Calculated properties

r2SCAN+rVV10 gives the hafnium zirconium sulfide HfZr2S6 (P-31m, No. 162) a formation energy from the elements of -1.81 eV atom⁻¹.
HSE06 hybrid DFT predicts that Bi17GdAs6Te17S (P1, No. 1) has a theoretical bandgap energy of 0.66 eV.
r2SCAN+rVV10 gives Mn2AlN3 (Cm) a formation energy from the elements of -0.87 eV atom⁻¹.
r2SCAN meta-GGA predicts that RbBa7Hf8N16 (Amm2) has a density of 7.78 g cm⁻³, an energy relative to competing phases of 44 meV atom⁻¹, an energy of cohesion of 5.94 eV atom⁻¹ and a density of states at the Fermi energy of 0.31 per eV per atom.
HSE06 hybrid DFT predicts that the potassium calcium tin chloride K2CaSnCl6 (P2_1/c, No. 14) has a theoretical smallest valence-to-conduction band separation at the same k-point of 4.67 eV and a theoretical energy gap including spin-orbit interaction of 4.47 eV.
r2SCAN meta-GGA gives the (001) facet of Sc2Fe2RuAl intermetallic (Cmcm, No. 63) a work function φ of 3.34 eV.
HSE06 hybrid DFT predicts that Sr2OF2 (P-3m1, No. 164) has a theoretical bandgap energy of 5.87 eV.
r2SCAN meta-GGA gives CaSn2P2 (R-3m) a ⟨γ⟩_Wulff of 0.26 J/m², a relative area of the most exposed facet family in the Wulff construction of 55 %, a flatness of the minimum-surface-energy crystal shape of 2.38, an elongation of the Wulff polyhedron of 1, a sphericity of the Wulff shape of 0.76 and an E_form (5 nm NP) of -0.528 eV atom⁻¹.
r2SCAN meta-GGA predicts that MgWO4·H2O (P2_1/c, No. 14) has a formation energy from the elements of -2.09 eV atom⁻¹.
r2SCAN meta-GGA predicts that VSeS (Imma, No. 74) has a magnetic moment of 0.34 μB/atom.
r2SCAN meta-GGA gives Sc6MgC2O6 (Cmcm, No. 63) a V/N of 11.6 Å³/atom.
r2SCAN meta-GGA gives Pt2ZnAl2Si (P-4m2) a bulk modulus B0 of 147 GPa.